{"formula": "wurtzite AlN co-doped with Mg (16.7% of cation sites) and Si (16.7% of cation sites)", "case": "-1% biaxially strained (0001) film, disorder represented by a single Al32Mg8Si8N48 SQS, concerted polarization flip through the flat-layered hexagonal structure", "xc": "r2SCAN meta-GGA", "remark": "the same calculation in r2SCAN+rVV10 missed its lab check; real films switch at far lower fields", "intrinsic coercive field for forward switching, from the steepest slope of the energy path [MV/cm]": 42.3, "intrinsic coercive field from the maximum slope of the switching path, backward [MV/cm]": 42.6}
{"formula": "wurtzite ZnO co-doped with Na (4.17% of cation sites) and Y (4.17% of cation sites)", "case": "cell relaxed to zero stress, single Zn44Na2Y2O48 SQS, all units switched together via the layered hexagonal phase", "xc": "DFT-LDA", "remark": "the same calculation in r2SCAN+rVV10 missed its lab check; real films switch at far lower fields", "intrinsic coercive field for forward switching, from the steepest slope of the energy path [MV/cm]": 16.2, "intrinsic coercive field from the maximum slope of the switching path, backward [MV/cm]": 15.8}
{"formula": "polar o-Hf0.5Zr0.5O2 with 12.5% of the cations replaced by Sc and 3.12% of the O sites left vacant as compensation", "case": "(001) film, +2% biaxial strain, Hf14Zr14Sc4O62 SQS cell, homogeneous polarization switching via the tetragonal phase", "xc": "r²SCAN+rVV10", "remark": "this method missed its lab check; the tetragonal structure is distorted; real films switch at far lower fields", "intrinsic coercive field for forward switching, from the steepest slope of the energy path [MV/cm]": 6.7, "intrinsic coercive field from the maximum slope of the switching path, backward [MV/cm]": 5.6}
{"formula": "polar orthorhombic (Pca21) HfO2 with Mg on 6.25% of the cation sites and compensating vacancies on 3.12% of the O sites", "case": "(111) film at -2% biaxial strain, one quasi-random Hf30Mg2O62 cell, uniform polarization reversal with oxygen crossing the cation planes, through Pbcm", "xc": "r2SCAN meta-GGA", "remark": "the same calculation in r2SCAN+rVV10 missed its lab check; real films switch at far lower fields", "intrinsic coercive field for forward switching, from the steepest slope of the energy path [MV/cm]": 24.7, "intrinsic coercive field from the maximum slope of the switching path, backward [MV/cm]": 17.6}